Calculated properties

Calculations on an F atom (bonded to Ti, and to Ti of the surface; one of 2 alike) of intact adsorbed TiF4 on clean (001) face of TiSi2 in the C54 structure (coverage 0.64 per nm²) with RPBE ΔSCF on r2SCAN+rVV10 geometries (remark: not checked against measurements; the thin slab distorts; the surface is metastable, as it has a lower form) yield a core-level F 1s binding-energy shift (relative to F bonded to Ti in gaseous TiF4, after adding the adsorbate-free surface's work function) of -4.27 eV. With PBEsol ΔSCF on r2SCAN+rVV10 geometries, we obtain for an F atom (in F5Mo; bonded to Mo, and to In of the surface; F-Mo 1.95 Å, F-surface In 2.23 Å) of reacted MoF6 (split into F5MoO (with O from the slab, on In) and F (on In)) on fluorinated bixbyite In2O3(111), with 3.4 bridging F per nm² (coverage 0.56 per nm²) (remark: not checked against measurements; other products may be lower) a core-level F 1s binding-energy shift (relative to F bonded to Mo in gaseous MoF6) of -1.91 eV. Calculations on an F atom (in F4W; bonded to W, and to Ti of the surface; one of 4 alike) of the adsorbed product of the step WF5* → WF4* + F* (earlier: WF6 dissociates at its bond to F) on bare TiN(100) (coverage 0.86 per nm²) with r2SCAN ΔSCF on r2SCAN+rVV10 geometries (remark: not checked against measurements; the product may have lower forms) yield a core-level F 1s binding-energy shift (relative to F bonded to W in gaseous WF6, after adding the adsorbate-free surface's work function) of -5.53 eV, an initial-state part of the F 1s shift (relative to F bonded to W in gaseous WF6, after adding the adsorbate-free surface's work function) of -2.96 eV and a final-state (screening) part of the F 1s shift (relative to F bonded to W in gaseous WF6, after adding the adsorbate-free surface's work function) of -2.57 eV. With HSE06 ΔSCF on r2SCAN+rVV10 geometries, we obtain for an F atom (bonded to Mo, and to Hf of the surface; one of 3 alike) of intact adsorbed MoF6 on amorphous HfO2 with 6.7 F per nm² (coverage 0.84 per nm²) (remark: not checked against measurements; one small patch, and a learned potential made the glass; the surface is metastable, as it has a lower form; a bond of the surface opens) a core-level F 1s binding-energy shift (relative to F bonded to Mo in gaseous MoF6) of -2.56 eV.